formula & symmetry & case & theory & remark & average electron effective mass [mₑ] & expt. \\
\hline
Li$_2$NbBiO$_6$ & R3, rhombohedral & - & RPBE & - & 0.69 & - \\
Si2N2O & Cmc21 & -0.8% biaxial strain in the (001) plane & PBEsol+D3(BJ) & - & 0.46 & - \\
ordered InGa$_{0.5}$Al$_{0.5}$O$_3$ & Cm, monoclinic & - & DFT (PBEsol) & - & 0.22 & - \\
CaPbZr$_2$O$_6$ & P4mm, tetragonal & - & DFT (PBEsol) & - & 0.49 & - \\
InGaScAlO$_6$ & R3, rhombohedral & [0001] axis strained uniaxially by +1% & DFT-LDA & - & 0.35 & - \\
SiO2 & P6222 & - & r2SCAN+D3(BJ) & - & 0.52 & SiO2 (amorphous): electron mass = 0.5 m_e (film, tunnelling effective mass, thermally grown thin oxide, Fowler-Nordheim tunnelling) \\
Y$_3$AlO$_6$ & R3, rhombohedral & under uniaxial strain of -3.6% in the [11$\bar{2}$0] direction, other dimensions fixed & DFT (PBEsol) & - & 0.58 & - \\
rhombohedral GeBiSbTe4 & #160 & (0001) plane strained biaxially by -1.5%, remaining dimensions unchanged & rev-vdW-DF2 & doubtful: the gap is so narrow that the bands may be inverted & 0.11 & - \\
ordered SrHf$_{0.5}$Zr$_{0.5}$O$_3$ & P4/mmm, tetragonal & cell parameters taken from Ba$_2$HfZrO$_6$ & DFT (r2SCAN) & - & 0.55 & - \\
LuScB2S6 & R-3 & - & DFT (r2SCAN) & - & 1.05 & - \\
ilmenite-type magnesium metastannate & - & biaxially strained by -1.5% in the (0001) plane & GLLB-SC & - & 0.38 & - \\
Ge2CO2 & I-4m2 & - & r2SCAN+D3(BJ) & - & 0.29 & - \\
SnO2 & P6222 & - & DFT (PBEsol) & - & 0.36 & SnO2 (P42/mnm): electron mass = 0.3 m_e (density-of-states) \\
titanium orthosilicate & C2, monoclinic & - & DFT (PBEsol) & doubtful & 6.02 & - \\
orthorhombic germanium(II) sulfide & - & biaxially strained by +1.2% in the (100) plane & rev-vdW-DF2 & doubtful & 0.28 & - \\
ordered In$_{0.5}$Al$_{0.5}$P & P3m1, trigonal & - & DFT-LDA & - & 0.34 & - \\